We ran optB88-vdW//rev-vdW-DF2 on the reaction cyclo[C(CH2CH3)CH2CHCHCHCH]* → PhEt* + H* on Mo(110) (PhEt: ethylbenzene) (remark: not checked against measurements) and found that its reaction energy (each species adsorbed separately) is -0.99 eV. When the reaction Cl* + SiH3Cl → H* + SiH2Cl2 on dimerized Si(100)-(2×1) surface saturated with one Cl atom per dimer atom (cell footprint 1.18 nm²) is calculated with HSE06-D3(BJ)//r2SCAN+rVV10 (remark: not checked against measurements), the reaction energy (from the separated reactants to the adsorbed products) is -0.39 eV, the reaction energy (from the separated reactants to the separated products) is -0.04 eV and the desorption energy of the gaseous product is 0.35 eV. When the reaction BH2* → BH* + H* (decomposition of an adsorbed fragment; the group's H moves to a surface Si atom that is three or more bonds from its site, and its B atom bonds to a surface Si atom that is two bonds from its site) at the two atoms of one dimer (Si-BH2 and Ge-H) on otherwise bare Si(001)-(2×1) (cell cross-section 2.36 nm² parallel to the surface) is calculated with RPBE//r2SCAN+rVV10 (remark: not checked against measurements; the starting surface may have a lower form), the reaction energy is -0.80 eV. We ran rev-vdW-DF2 on loss of one Cl atom from adsorbed SiHCl2 to the surface, forming SiHCl* and Cl*, on Si-terminated CoSi2(111) (remark: not checked against measurements) and found that its reaction energy (each species adsorbed separately) is -0.01 eV. When the elementary step cyclo[C(CH2CH3)(O)CCCHCH]* + O* -> cyclo[C(CH2CH3)(O)CCCCH]* + OH* on the Ru(10-15) surface is calculated with rev-vdW-DF2 (remark: not checked against measurements), the reaction energy (each species adsorbed separately) is 0.43 eV. When the reaction [C2H3O2]* + Ti(NMe2)4 → NMe2* + [C2H3O2]Ti(NMe2)3 (Ti(NMe2)4 = tetrakis(dimethylamido)titanium) at a full inhibitor layer of acetic acid (bound by AcOH + OH* → C2H3O2* + H2O; 3.4 per nm²), less one molecule per cell, on amorphous SiO2 surface with an OH density of 4.1 nm⁻² (cell footprint 1.45 nm²) is calculated with HSE06-D3(BJ)//r2SCAN+rVV10 (remark: not checked against measurements; one patch of a glass that a learned potential made; the separated products may be too high; the slab has a lower form), the reaction energy (from the separated reactants to the separated products) is -0.36 eV. We ran r2SCAN+rVV10//rev-vdW-DF2 on the reaction Rh(EtCp)* → Rh(cyclo[C(CHCH3)CHCHCHCH])* + H* on Rh(211) (remark: this method puts whole depositions too far uphill; the slab's lower magnetic state isn't used) and found that its reaction energy (each species adsorbed separately) is -0.44 eV. We ran rev-vdW-DF2 on the surface reaction CNH(a) → CN(a) + H(a) on the N termination of ε-TaN(10-11) (remark: not checked against measurements) and found that its reaction energy (each species adsorbed separately) is -0.71 eV. When the elementary step Si3H8* + * → SiH3SiHSiH3* + H* on tetragonal MoSi2(112) with Si termination is calculated with r2SCAN+rVV10//rev-vdW-DF2 (remark: not checked against measurements), the reaction energy (each species adsorbed separately) is -1.37 eV. When the reaction Ti(N(CH3)2)2(NH2)Cl2* → Ti(N(CH3)2)2(NH)Cl2* + H* on N/Ti-terminated TiN(100) is calculated with optB88-vdW//rev-vdW-DF2 (remark: this method puts whole depositions too far uphill), the reaction energy (each species adsorbed separately) is 0.47 eV. When the reaction Mo(N(CH3)2)(NH2)* + H* → Mo(NH2)* + HN(CH3)2* on Mo/N-terminated β-Mo2N(001) is calculated with r2SCAN+rVV10//rev-vdW-DF2 (remark: this method puts whole depositions too far uphill), the reaction energy (each species adsorbed separately) is 1.01 eV. We ran optB88-vdW//rev-vdW-DF2 on Co(CO)(NO)* dissociation to Co(NO)* + CO* on Si-precovered CoSi(100) (Co/Si termination, 15.4 Si adatoms nm⁻²) (1.17 nm² of surface per periodic cell) (remark: this method puts whole depositions too far uphill; the surface itself rearranges; the layer rearranges into a higher form than its reference, and a lower one may exist) and found that its reaction energy (each species adsorbed separately) is 0.15 eV.